Calculated properties

At the optB88-vdW level, the neutral Hg self-interstitial (Hgᵢ) in HgBa₂CuO₄ (P4/mmm) (32 atoms per supercell, pure elements as reference) (remark: doubtful: it includes the strain energy of another functional's geometry) shows a formation enthalpy of 1.1 eV.
According to DFT-PBE, HfZrW₂O₁₀ (P1) (remark: doubtful: it includes the strain energy of another functional's geometry) has a mixing energy relative to ZrWO₅ and HfWO₅ in the Cc structure of -1.061 meV per atom.
According to rev-vdW-DF2, neutral antisite C on the Al sublattice (C_Al) in Ta₃AlC₂ MAX phase (48 atoms per supercell, pure elements as reference) (remark: doubtful: it includes the strain energy of another functional's geometry) has a formation enthalpy of 4.9 eV.
At the DFT-PBEsol level, the (101̄1) facet of IrCo₆ (R3̄) (4.2 Å thick film) shows a surface formation energy of 2.9 J/m2.
At the HSE06@PBE level, the (100) facet of tetragonal zirconia (5.4 Å thick film) shows a CBM depth below vacuum of 1.5 eV. In the lab, ZrO2 (phase not stated) shows an electron affinity of 2.5 eV.
At the RPBE level, ordered InSb₀.₅As₀.₅ (P4̄m2) shows a bulk modulus B of 38 GPa.
According to DFT-PBEsol, Hf₂PbSiO₈ (I4̄m2) has a ρ_calc of 8.142 g/cm³, a mean distance to the closest neighbouring atom of 1.877 Å, a lattice constant a of 6.731 Å, a unit-cell edge length c of 6.484 Å and an average distance d_avg from Hf to the 4 nearest atoms of 2.114 Å.
At the TPSS level, YB₂C₂ (P4/mbm) shows a cell volume per atom of 10 Å³/atom.
According to HSE06+D3(BJ), the (111) facet of Cs₂GeI₆ (Fm3̄m) (19.6 Å thick film) has a calculated electronic band gap of 0.2 eV.
According to DFT-PBEsol, the (112̄0) facet of cobalt aluminide (R3̄m) (8.0 Å thick film) has a density of states N(E) averaged over approximately EF ± 0.2 eV of 0.922 states/eV per atom, a spin polarisation near the Fermi level of -43.84 % and a largest on-site spin moment of 1.080 Bohr magnetons.
According to DFT-PBE, the (001) facet of C54 titanium disilicide (8.6 Å thick film) has a mean distance to the closest neighbouring atom of 2.507 Å, a z_max − z_min of the slab's atomic positions of 6.426 Å and a shortest nearest-neighbor distance of 2.479 Å.
According to DFT (LDA), a 2D sheet of 2H graphite (carbon) (1-layer slab) has a cleavage energy Ecl of 0.2 J/m2.
According to r²SCAN+SOC, the (11-20) surface of La2Al2I (P63/mmc) (8.7 Å film) has an E_vac − EF of 3.3 eV.
According to DFT-PBE, PtHg₂GaPb₂ (R3̄m) has a cell volume per atom of 26 Å³/atom.
According to DFT-r2SCAN, YScAl₄N₆ (Cm) has a ρ_calc of 4.479 g/cm³, a mean distance to the closest neighbouring atom of 2.047 Å, a lattice constant a of 15.67 Å, a cell length b of 3.014 Å, a unit-cell edge length c of 5.405 Å and a conventional-cell β of 108.8 degrees.
At the DFT-r2SCAN level, a (100) film of PdNiGeSi (about 8 Å thick (on the ordered crystal's own axes), with Ta for the outermost Ge) shows a density of states N(E) averaged over approximately EF ± 0.2 eV of 0.495 states/eV per atom.
At the MACE-MPA-0 (machine-learned potential) level, Fe3CoNi2Sn6 (Cmmm) shows a bulk modulus B of 110 GPa.
According to DFT-PBEsol, a neutral Hf vacancy in monoclinic HfO2 (P21/c) (24-atom cell, O-rich) (remark: doubtful) has a formation enthalpy of 6.0 eV.
At the DFT-PBE level, a B dopant on a Si site (B_Si) (site 1 of 5) in ordered Ge₀.₅Si₂.₅N₄ (Pm) (1 in every 10 substituted) (remark: doubtful) shows a total spin moment per cell of 0.441 Bohr magnetons and a largest on-site spin moment of 0.186 Bohr magnetons.
According to DFT-PBEsol, the (112̄0) facet of wurtzite aluminum arsenide (16.2 Å thick film) has an E_vac − E_VBM of 5.3 eV. Measurements on AlAs (F-43m) find an ionisation energy of 6 eV.
At the DFT-r2SCAN level, a (110)-oriented slab of indium phosphide (thickness ≈ 8 Å, N substituted for the outermost P) shows a calculated electronic band gap of 0.2 eV.
At the HSE06@PBE level, the (110) facet of NaSi₂N₃ (Cmc2₁) (4.8 Å thick film) shows an E_vac − E_VBM of 5.1 eV.
According to HSE06@PBE, Mg₂GeSiO₆ (R3) has a calculated widest gap in the density of states around EF of 6.463 eV and a calculated gap between the highest occupied and lowest unoccupied levels of 6.463 eV.
At the PBE+D3 level, the (010) facet of InGa₂As₃ (Imm2) (6.2 Å thick film) shows an E_vac − E_VBM of 4.9 eV.